Calculated properties

Ba₂Pd₂Cu (Immm, no. 71) / r2SCAN / states at the Fermi level 0.38 per eV per atom
Lu₂Pd₂Pb (P4/mbm, no. 127) / r2SCAN / states at the Fermi level 0.52 per eV per atom
CaY₂Mg (P4/mmm, no. 123) / r2SCAN / states at the Fermi level 0.83 per eV per atom
Ca2Au2Zn (Immm) / r2SCAN / states at the Fermi level 0.40 per eV per atom
Ti₂S₃ (titanium(III) sulfide) (Cc, no. 9) / r2SCAN / states at the Fermi level 0.48 per eV per atom
Y₃Pd₄Zn₄ (Immm, no. 71) / r2SCAN / states at the Fermi level 0.43 per eV per atom
CaAu₂GaAl (P4/nmm, no. 129) / r2SCAN / states at the Fermi level 0.38 per eV per atom
Y2FeAl4Ge2 (I4/mmm) / r2SCAN / states at the Fermi level 0.36 per eV per atom
Mn₆Si₂B (P6̄2m, no. 189) / r2SCAN / states at the Fermi level 0.44 per eV per atom
La₃Mg₂Pd₂Si₄ (Immm, no. 71) / r2SCAN / states at the Fermi level 0.43 per eV per atom
La4NiGa3 (Pmm2) / r2SCAN / states at the Fermi level 0.87 per eV per atom
Zr₂BiSb (P6₃/mmc, no. 194) / r2SCAN+rVV10 / states at the Fermi level 0.37 per eV per atom
antiperovskite Co₃SnC (Pm3̄m, no. 221) / r2SCAN / states at the Fermi level 0.33 per eV per atom
Ni₆InSb (Pmm2, no. 25) / r2SCAN / states at the Fermi level 0.60 per eV per atom
Y3Co2Ag (P4/mmm) / r2SCAN / states at the Fermi level 0.48 per eV per atom
Ti₃CP (Cmcm, no. 63) / r2SCAN / states at the Fermi level 0.45 per eV per atom
Ag₆ReBr₁₂ (R3̄, no. 148) / r2SCAN+rVV10 / states at the Fermi level 0.37 per eV per atom
Nb₂RhZn (Pmmm, no. 47) / r2SCAN / states at the Fermi level 0.57 per eV per atom
Ba₃Mg₂Ag₄Zn₂ (P3̄m1, no. 164) / r2SCAN / states at the Fermi level 0.61 per eV per atom
LaI₂ (lanthanum diiodide) (I4/mmm, no. 139) / r2SCAN+rVV10 / states at the Fermi level 0.38 per eV per atom
Sc₃NiPd (P2₁/m, no. 11) / r2SCAN / states at the Fermi level 0.90 per eV per atom
Li₈Hg₃ (R3̄m, no. 166) / r2SCAN / states at the Fermi level 0.36 per eV per atom
Ni₂AuGa (P4/mmm, no. 123) / r2SCAN / states at the Fermi level 0.33 per eV per atom
La₂Sb₅ (P2₁/m, no. 11) / r2SCAN+rVV10 / states at the Fermi level 0.030 per eV per atom